| Formula | Space group | System | Theory | Density of states within about 0.4 eV of the Fermi energy [states/eV per atom] |
|---|---|---|---|---|
| Nb$_3$Se$_4$ | P6$_3$/m | substitutional lithium impurity at the niobium site ($\mathrm{Li_{Nb}}$), substituted fraction x = 1/12 | r2SCAN | 0.377 |
| Zr$_5$TaSb$_2$ | C2/c | substitutional lead impurity at the antimony site ($\mathrm{Pb_{Sb}}$), substituted fraction x = 1/8 | BEEF-vdW | 0.867 |
| Ca$_2$YAu$_3$ | Cmmm | neutral calcium vacancy ($\mathrm{V_{Ca}}$), 24 atoms/cell | r2SCAN | 0.639 |
| NiAs-type titanium monosulfide | - | - | r2SCAN-L | 0.655 |